NiPtAg₂O₄ (P2/m, no. 10), uniaxial strain ∥ [010]: -3%
functional: PBEsol
lowest optical-branch frequency at the BZ center (negative for an imaginary mode): 10.97 1/cm

Cr3Si-type Mo₃Al
functional: WC
lowest optical-branch frequency at the BZ center (negative for an imaginary mode): 165.7 1/cm

Sr₂AgAl (Fm3̄m, no. 225)
functional: PBEsol
lowest optical-branch frequency at the BZ center (negative for an imaginary mode): 60.82 1/cm
λ_ep: 0.454
electronic MFP λ_e (T = 300 K): 4.410 nm

ordered Si₀.₅Ge₀.₁₂₅Sn₀.₃₇₅ (Cmm2, no. 35), +3% equibiaxial strain in (001)
functional: r²SCAN
lowest optical-branch frequency at the BZ center (negative for an imaginary mode): 65.42 1/cm

Sc₂Zr₂CoNiZn₂ (I4mm, no. 107), at 4 gigapascals
functional: r²SCAN
lowest optical-branch frequency at the BZ center (negative for an imaginary mode): 86.69 1/cm

Fr₂AgGaF₆ (Fm3̄m, no. 225)
functional: HSE06
lowest optical-branch frequency at the BZ center (negative for an imaginary mode): 57.07 1/cm

KInO2 (R3m)
functional: PBEsol
lowest optical-branch frequency at the BZ center (negative for an imaginary mode): 101.5 1/cm
κ_lat ⊥ c at room temperature: 11.82 W/m-K
κ_ph ∥ c at room temperature: 4.990 W/m-K

magnesium telluride (R3̄m, no. 166)
functional: HSE06+D3(BJ)
lowest optical-branch frequency at the BZ center (negative for an imaginary mode): 64.74 1/cm

GdInAl₃ (I4mm, no. 107)
functional: SevenNet-l3i5 (machine-learned potential)
remark: not the ground state
lowest optical-branch frequency at the BZ center (negative for an imaginary mode): -62.50 1/cm

SnGeSi (P3m1, no. 156)
functional: LDA
lowest optical-branch frequency at the BZ center (negative for an imaginary mode): 47.93 1/cm

Cu₂MgGeS₂Te₂ (Fmm2, no. 42)
functional: PBEsol
lowest optical-branch frequency at the BZ center (negative for an imaginary mode): 47.90 1/cm

BeZn4SeTe4 (Imm2), +1.5% biaxial strain in the (100) plane
functional: r²SCAN
lowest optical-branch frequency at the BZ center (negative for an imaginary mode): 46.09 1/cm
average high-frequency dielectric constant: 7.415
polarization-averaged long-wavelength refractive index: 2.723